Simulation summary

We ran r2SCAN+rVV10 on the L10 NbIr(110)/orthorhombic bismuth sulfide (100) interface (remark: this method failed a lab check: work of separation) and found that its work of separation per unit area is 2.66 J m⁻². We ran r2SCAN+rVV10 on the rutile ruthenium dioxide (100)/bcc tungsten(110) interface and found that its work of separation per unit area is 4.94 J m⁻², its shortest interatomic distance across the interface is 2.04 Å and its work function of RuO₂ minus that of W is 0.789 eV. We ran DFT (r2SCAN) on Os₃Sr/a-HfO₂ (remark: a learned potential made the glass; this method failed a lab check: effective work function on HfO₂) and found that its metal gate effective work function is 3.44 eV. When the fcc copper(110)/chalcopyrite zinc tin antimonide (110) interface is calculated with r2SCAN+rVV10 (remark: this method failed a lab check: work of separation), the work of separation per unit area is 2.16 J m⁻². When pyrochlore gadolinium stannate (110) grown on cubic barium stannate (110) is calculated with r2SCAN+rVV10 with HSE06 band edges (remark: 4f levels left out), the valence band offset of Gd₂Sn₂O₇ with respect to BaSnO₃ is -0.219 eV and the conduction band offset of Gd₂Sn₂O₇ with respect to BaSnO₃ is 1.75 eV. We ran r2SCAN+rVV10 on cubic In₈SbAs₇ (space group F4̄3m) and found that its shear modulus μ is 27 GPa and its elastic modulus is 71 GPa. When tetragonal Na₂HgO₂(001) grown on orthorhombic rubidium tetrachlorozincate (001), coincidence cell 2 is calculated with r2SCAN+rVV10 with HSE06 band edges, the valence band offset of Na₂HgO₂ with respect to Rb₂ZnCl₄ is 2.80 eV and the conduction band offset of Na₂HgO₂ with respect to Rb₂ZnCl₄ is -0.370 eV. When P42/mnm TaO2(100) on I41/a CaZnF4(112) is calculated with r2SCAN+rVV10 with HSE06 band edges (remark: this method failed a lab check: a barrier's change between two metals on one substrate), the n-type Schottky barrier height is 1.24 eV and the p-type Schottky barrier height is 6.59 eV. We ran HSE06 with spin–orbit coupling on the InAs₀.₃₇₅P₀.₆₂₅/In₀.₉₃₇₅Ga₀.₀₆₂₅P heterojunction, (001) orientation, at the in-plane lattice constant of InP and found that its conduction band offset of In₀.₉₃₇₅Ga₀.₀₆₂₅P with respect to InAs₀.₃₇₅P₀.₆₂₅ is 0.174 eV, its valence band offset of InAs₀.₃₇₅P₀.₆₂₅ with respect to In₀.₉₃₇₅Ga₀.₀₆₂₅P is 0.235 eV, its calculated bandgap of InAs₀.₃₇₅P₀.₆₂₅ is 0.956 eV and its calculated bandgap of In₀.₉₃₇₅Ga₀.₀₆₂₅P is 1.36 eV. When the fcc palladium(111)/emplectite BiCuS₂(001) interface is calculated with r2SCAN+rVV10 (remark: this method failed a lab check: work of separation), the work of separation per unit area is 1.73 J m⁻². When the tetragonal tantalum dioxide (100)/rhombohedral IGZO(112̄0) interface is calculated with r2SCAN+rVV10, the shortest interatomic distance across the interface is 1.79 Å and the dipole-induced potential shift at the interface is 0.535 eV. When the rhombohedral AgScO₂(011̄2)/tetragonal tin dioxide (100) interface, coincidence cell 3 is calculated with r2SCAN+rVV10, the work of separation per unit area is 1.62 J m⁻², the shortest interatomic distance across the interface is 2.08 Å and the dipole-induced potential shift at the interface is -1.78 eV. We ran r2SCAN+rVV10 with HSE06 band edges on PbFCl-type lanthanum fluorosulfide (001) grown on cubic lead sulfide (100) and found that its valence band offset of LaSF with respect to PbS is -1.58 eV and its conduction band offset of LaSF with respect to PbS is 0.335 eV. When the cubic titanium carbide (100)/monoclinic lutetium niobate (110) interface is calculated with r2SCAN+rVV10 (remark: this method failed a lab check: work of separation), the work of separation per unit area is 0.967 J m⁻². We ran a dielectric-dependent hybrid with spin–orbit coupling on the SrHf₀.₇₅Ti₀.₂₅O₃/Ba₀.₅Sr₀.₅ZrO₃ heterojunction, (001) orientation, at the in-plane lattice constant of Ba₀.₅Sr₀.₅Zr₀.₇₅Sn₀.₂₅O₃ and found that its valence band offset of SrHf₀.₇₅Ti₀.₂₅O₃ with respect to Ba₀.₅Sr₀.₅ZrO₃ is 0.186 eV, its calculated bandgap of SrHf₀.₇₅Ti₀.₂₅O₃ is 4.72 eV and its calculated bandgap of Ba₀.₅Sr₀.₅ZrO₃ is 5.49 eV. When rhombohedral Pd₃Ca₂O₈ (space group R3̄m) is calculated with DFT (r2SCAN), the ε_elec from r2SCAN is 6.23. When the tetragonal barium hydride iodide (001)/tetragonal AlInP₂(112) [zincblende (110)] interface is calculated with r2SCAN+rVV10, the work of separation per unit area is 0.193 J m⁻², the shortest interatomic distance across the interface is 3.30 Å and the dipole-induced potential shift at the interface is -0.294 eV. When orthorhombic GaPtSr (space group Pnma) is calculated with r2SCAN, for its lowest face, the surface formation energy per unit area is 0.54 J m⁻² and the Φ is 2.32 eV. We ran r2SCAN+rVV10 with HSE06 band edges on antifluorite sodium telluride (110) grown on half-Heusler LiAlGe(110) and found that its valence band offset of Na₂Te with respect to LiAlGe is -1.91 eV and its conduction band offset of Na₂Te with respect to LiAlGe is 0.487 eV. We ran HSE06 with r2SCAN's spin-orbit shift on BiTeI on PbI2 and found that its calculated bandgap of PbI₂ is 2.54 eV and its calculated bandgap of BiTeI is 1.17 eV. When the hexagonal LaCu₂(0001)/fcc cobalt(111) interface is calculated with r2SCAN+rVV10, the work of separation per unit area is 3.42 J m⁻², the shortest interatomic distance across the interface is 2.46 Å and the work function of LaCu₂ minus that of Co is -0.873 eV. When the bcc niobium(111)/indium monoselenide (0001) (P6̄m2) interface is calculated with r2SCAN+rVV10 (remark: this method failed a lab check: work of separation), the work of separation per unit area is 2.39 J m⁻². We ran r2SCAN with HSE06 band edges on NiPt on amorphous Al2O3 (remark: a learned potential made the glass; doubtful) and found that its p-type Schottky barrier height is 3.25 eV. We ran r2SCAN+rVV10 with HSE06 band edges on monolayer ZrS2 on Pb(111) (remark: this method failed a lab check: a barrier's change between two contacts, against spectra) and found that its n-type Schottky barrier height is 0.287 eV and its p-type Schottky barrier height is 1.70 eV. We ran r2SCAN+rVV10 on the hexagonal ruthenium(0001)/hexagonal molybdenum ditelluride (0001) interface and found that its shortest interatomic distance across the interface is 2.62 Å and its dipole-induced potential shift at the interface is 0.772 eV. We ran r2SCAN+rVV10 with HSE06 band edges on Fm-3m BaF2(111) on P-421m BaSe3(100) and found that its valence band offset of BaF₂ with respect to BaSe₃ is -4.26 eV and its conduction band offset of BaF₂ with respect to BaSe₃ is 2.71 eV. We ran DFT (r2SCAN) on orthorhombic SnCu₂Te₃ (space group Imm2) (partner: sapphire(0001), face: (0 1 0)) and found that its Wad on α-Al2O3(0001) (r2SCAN) is 0.19 J m⁻². When the orthorhombic potassium niobate (010)/cubic magnesium selenide (100) interface is calculated with r2SCAN+rVV10, the work of separation per unit area is 0.738 J m⁻², the shortest interatomic distance across the interface is 2.05 Å and the dipole-induced potential shift at the interface is -1.34 eV. We ran DFT (r2SCAN) on SrTa2Ir2 (space group I4/mmm) and found that its D_calc is 13.01 g/cm³, its decomposition energy (negative if stable) is -10 meV/atom, its cohesive energy (E_coh) is 6.93 eV/atom and its electronic DOS g(EF) is 0.56 per eV per atom. We ran DFT (r2SCAN) on orthorhombic Ga₄Co₃Li (space group Pmmm) and found that its calculated VBM–CBM gap is 0.00 eV. When the trigonal GST(0001)/cubic zirconia(111) interface is calculated with r2SCAN+rVV10, the work of separation per unit area is 0.311 J m⁻², the shortest interatomic distance across the interface is 3.27 Å and the dipole-induced potential shift at the interface is -0.0970 eV. We ran r2SCAN+rVV10 with HSE06 band edges on tetragonal praseodymium oxyiodide (001) contacted by cubic titanium nitride (100) (remark: this method failed a lab check: a barrier's change between two metals on one substrate; 4f levels left out) and found that its n-type Schottky barrier height is 0.582 eV and its p-type Schottky barrier height is 3.74 eV.